1. amorphous In-Ga mixed oxide with a molar In-to-Ga ratio of 3:1, O atom (bonded to 2 In and 1 Ga; 3.26 Å from the defect) at interstitial H (charge +1; as a hydroxyl; nearest metals In at 2.5 Å, In at 2.7 Å, In at 2.9 Å, In at 3.2 Å and In at 3.3 Å): LAK on r²SCAN geometries (remark: such values missed their lab check; a learned potential made the glass) quadrupole coupling C_Q of ¹⁷O 3.99 MHz
2. In-Ga-Zn oxide (amorphous, 2:1:3 metal atomic ratio), O atom (bonded to 3 In and 1 Ga; 3.30 Å from the defect) at an O vacancy (charge 0; the missing O was bonded to 2 In and 1 Zn; nearest metals In at 2.0 Å, Zn at 2.3 Å, In at 2.6 Å, Zn at 2.6 Å and In at 3.0 Å): HSE06 on r²SCAN geometries (remark: such values missed their lab check; a learned potential made the glass; it may ionize in a larger cell) quadrupole coupling C_Q of ¹⁷O -3.04 MHz
3. a-InGaZnO4 cooled at a rate of 270 × 10¹² K/s, O atom (bonded to 2 Ga; 3.70 Å from the defect) at an O vacancy with one H 2.7 Å away (charge -1; as H on metal; the missing O was bonded to 1 In, 1 Ga and 1 Zn; the metals nearest to the vacant site are In at 1.3 Å, Ga at 1.6 Å, Zn at 2.7 Å, In at 3.1 Å and Ga at 3.4 Å): LAK on r²SCAN geometries (remark: such values missed their lab check; a learned potential made the glass; metals trap two of the electrons, and in HSE06 such forms are almost never as stable as charge +1) quadrupole coupling C_Q of ¹⁷O -5.05 MHz
4. amorphous In-Zn mixed oxide with a molar In-to-Zn ratio of 5:1, O atom (bonded to 4 In; 3.75 Å from the defect) at an O vacancy with one H 3.4 Å away (charge -1; as H on metal; the missing O was bonded to 3 In and 1 Zn; the metals nearest to the vacant site are In at 1.7 Å, In at 2.0 Å, In at 2.4 Å, In at 2.5 Å and Zn at 3.7 Å): HSE06 on r²SCAN geometries (remark: such values missed their lab check; a learned potential made the glass; the structure isn't a minimum in HSE06; it may ionize in a larger cell; metals trap two of the electrons, and in HSE06 such forms are almost never as stable as charge +1) quadrupole coupling C_Q of ¹⁷O 2.38 MHz
5. amorphous In-Zn mixed oxide with a molar In-to-Zn ratio of 1:2, O atom (bonded to 2 In and 3 Zn; 3.95 Å from the defect) at interstitial H (charge +1; as a hydroxyl; nearest metals Zn at 2.4 Å, Zn at 2.5 Å, Zn at 2.5 Å, In at 2.6 Å and Zn at 2.6 Å): HSE06 on r²SCAN geometries (remark: such values missed their lab check; a learned potential made the glass) quadrupole coupling C_Q of ¹⁷O -1.89 MHz
6. amorphous Ga-Zn mixed oxide with a molar Ga-to-Zn ratio of 2:1, O atom (bonded to 3 Ga; 3.65 Å from the defect) at interstitial H (charge -1; as H on metal; nearest metals Ga at 1.7 Å, Zn at 1.8 Å, Ga at 2.2 Å, Zn at 3.0 Å and Ga at 3.1 Å): r²SCAN (remark: such values missed their lab check; a learned potential made the glass; usually not the lowest form at this charge; the sign means little, as η is near 1) quadrupole coupling C_Q of ¹⁷O 4.07 MHz, field-gradient asymmetry η 0.97
7. amorphous In-Ga oxide (In:Ga = 1:5), O atom (bonded to 3 Ga; 3.78 Å from the defect) at interstitial H (charge +1; as a hydroxyl; nearest metals Ga at 2.4 Å, Ga at 2.5 Å, Ga at 2.6 Å, Ga at 3.0 Å and Ga at 3.4 Å): r²SCAN (remark: such values missed their lab check; a learned potential made the glass) quadrupole coupling C_Q of ¹⁷O 4.85 MHz, field-gradient asymmetry η 0.20
8. In-Ga-Zn oxide (amorphous, 3:1:2 metal atomic ratio), O atom (bonded to 3 In; 3.45 Å from the defect) at interstitial H (charge -1; as a hydroxyl; nearest metals Ga at 2.3 Å, Zn at 2.6 Å, In at 2.7 Å, Ga at 2.8 Å and In at 2.8 Å): LAK on r²SCAN geometries (remark: such values missed their lab check; a learned potential made the glass; it may ionize in a larger cell; metals trap two of the electrons, and in HSE06 such forms are almost never as stable as charge +1) quadrupole coupling C_Q of ¹⁷O 3.45 MHz